Simulation summary

CrNi3 (Pmmm) was studied in optB86b-vdW, where its magnetic moment per atom equals 0.1 μB/atom.